First-principles data

tetragonal Fe$_4$CoTl$_5$ intermetallic [P4/mmm, #123] | PBEsol | density of states within about 0.2 eV of the Fermi level: 1.110 states/eV per atom | spin polarisation near the Fermi level: -68.65 % | largest spin moment on one atom: 2.438 μB | magnetocrystalline anisotropy per volume (positive for an easy axis): -0.477 MJ/m³ | orbital moment of the most magnetic element: 0.127 μB
cubic sodium actinium iron sulfide NaAc$_2$FeS$_6$ [Fm$\bar{3}$m, #225] | PBEsol | density of states within about 0.2 eV of the Fermi level: 0.664 states/eV per atom | spin polarisation near the Fermi level: -51.92 % | shear modulus (Hill average): 9.74 GPa | Young's modulus (Hill average): 27.99 GPa | elastic constant C11: 117.2 GPa | elastic constant C12: 51.99 GPa
tetragonal Ti$_3$Ta$_5$ intermetallic [P4/mmm, #123] | BLYP | density of states within about 0.2 eV of the Fermi level: 1.905 states/eV per atom
hexagonal titanium iridium germanide TiIrGe [P$\bar{6}$m2, #187] | LDA+SOC | density of states within about 0.2 eV of the Fermi level: 0.663 states/eV per atom | mean Fermi velocity: 4.147 10⁵ m/s
Cu6InSn [P-6m2], +1.5% biaxial strain in the (0001) plane | LDA (VWN) | density of states within about 0.2 eV of the Fermi level: 0.312 states/eV per atom
trigonal Sn$_3$S$_3$Se$_2$Te [P3m1, #156], +1.6% biaxial strain in the (0001) plane | BEEF-vdW (remark: doubtful: the average over energy may be far from the value at the Fermi level itself, and can even change the other way) | density of states within about 0.2 eV of the Fermi level: 0.143 states/eV per atom
tetragonal lanthanum nickel copper silicide La$_2$Ni$_4$CuSi$_3$ [P$\bar{4}$m2, #115] | PBEsol | density of states within about 0.2 eV of the Fermi level: 0.707 states/eV per atom
tetragonal Mg$_4$RuCu$_3$ intermetallic [P4/mmm, #123] | BEEF-vdW | density of states within about 0.2 eV of the Fermi level: 0.606 states/eV per atom
rhombohedral Pb$_2$CGe [R3m, #160], +1.5% uniaxial strain along [0001] | r²SCAN | density of states within about 0.2 eV of the Fermi level: 0.241 states/eV per atom | mean Fermi velocity: 5.798 10⁵ m/s | energy relative to the unstrained cell: 1.580 meV/atom | uniaxial stress, positive in tension: 1.390 GPa
tetragonal FeRh$_4$AuGa$_2$ intermetallic [P4/mmm, #123] | PBEsol | density of states within about 0.2 eV of the Fermi level: 0.648 states/eV per atom | spin polarisation near the Fermi level: -18.74 % | largest spin moment on one atom: 3.128 μB
orthorhombic MgCd$_3$Ga$_5$ intermetallic [Fmm2, #42], +1.2% shear strain between [100] and [001] | HSEsol | density of states within about 0.2 eV of the Fermi level: 0.321 states/eV per atom
tetragonal Sc$_2$Cu$_2$Ga intermetallic [P4/mbm, #127], +1.2% uniaxial strain along [110] | r²SCAN (remark: doubtful) | density of states within about 0.2 eV of the Fermi level: 0.674 states/eV per atom | energy relative to the unstrained cell: 0.895 meV/atom
hexagonal ScNi$_6$Zn intermetallic [P$\bar{6}$m2, #187] | PBEsol | density of states within about 0.2 eV of the Fermi level: 1.002 states/eV per atom | spin polarisation near the Fermi level: -50.42 % | largest spin moment on one atom: 0.272 μB
trigonal AlGa$_2$N$_2$P [P3m1, #156] | PBEsol | density of states within about 0.2 eV of the Fermi level: 0.098 states/eV per atom
MgTi2N [C2/m] | HSE06 | density of states within about 0.2 eV of the Fermi level: 0.417 states/eV per atom | mean Fermi velocity: 3.870 10⁵ m/s
monoclinic ScMgAg$_2$Au$_3$ intermetallic [C2, #5] | HSE06 | density of states within about 0.2 eV of the Fermi level: 0.351 states/eV per atom
MAX-phase InZr$_2$N, +1% uniaxial strain along [0001], other dimensions held | HSE06 | density of states within about 0.2 eV of the Fermi level: 0.343 states/eV per atom | energy relative to the unstrained cell: 1.228 meV/atom | uniaxial stress, positive in tension: 2.183 GPa
tetragonal niobium selenide Nb$_5$Se$_4$ [I4/m, #87], +0.75% uniaxial strain along [100] | PBEsol | density of states within about 0.2 eV of the Fermi level: 0.537 states/eV per atom | energy relative to the unstrained cell: 0.266 meV/atom | uniaxial stress, positive in tension: 0.678 GPa
hexagonal uranium arsenide [P6$_3$/mmc, #194], started as wurtzite | r²SCAN | density of states within about 0.2 eV of the Fermi level: 0.349 states/eV per atom | mean Fermi velocity: 2.193 10⁵ m/s | spin polarisation near the Fermi level: 72.90 % | largest spin moment on one atom: 2.724 μB | energy relative to the Pm-3m structure: 101.2 meV/atom; vs experiment: UAs (NaCl type, Fm-3m): ordered moment 1.92 μB (for U, type I phase, just above the 63 K moment-jump transition, neutron diffraction)
orthorhombic tungsten aluminum oxide WAlO$_4$ [Cmmm, #65], +0.75% biaxial strain in the (001) plane | optB88-vdW | density of states within about 0.2 eV of the Fermi level: 0.201 states/eV per atom
monoclinic platinum palladium silicide PtPdSi$_2$ [P2$_1$/m, #11] | SCAN | density of states within about 0.2 eV of the Fermi level: 0.232 states/eV per atom
trigonal Hf$_5$Mo$_4$ intermetallic [P$\bar{3}$m1, #164] | LDA | density of states within about 0.2 eV of the Fermi level: 1.121 states/eV per atom
hexagonal YIr$_2$In intermetallic [P6$_3$/mmc, #194] | SCAN | density of states within about 0.2 eV of the Fermi level: 0.940 states/eV per atom
AlB2-type molybdenum diboride, -0.5% uniaxial strain along [1-100] | LDA | density of states within about 0.2 eV of the Fermi level: 0.470 states/eV per atom | mean Fermi velocity: 6.697 10⁵ m/s | energy relative to the unstrained cell: 0.334 meV/atom | uniaxial stress, positive in tension: -2.552 GPa